First-principles data

Within vdW-DF-cx, monoclinic ReSSe (space group #15) is found to have a calculated minimum vertical gap of the isolated monolayer minus its band gap of 0.03 eV, a single-layer E_vac − E_VBM (E_vac − EF for a metal) of 5.37 eV, a vacuum-level shift from one side of a freestanding layer to the other of 0.00 eV, a calculated band gap shift of the free-standing single layer relative to the bulk of 0.15 eV and a total magnetic moment per area of an isolated single layer of 0 μB per nm².
Within vdW-DF3-opt2, rhombohedral AsGaSeSi (space group #160) is found to have a calculated minimum vertical gap of the isolated monolayer minus its band gap of 0.41 eV, a single-layer E_vac − E_VBM (E_vac − EF for a metal) of 5.94 eV, a vacuum-level shift from one side of a freestanding layer to the other of 0.13 eV, a calculated band gap shift of the free-standing single layer relative to the bulk of 1.37 eV and a total magnetic moment per area of an isolated single layer of 0 μB per nm².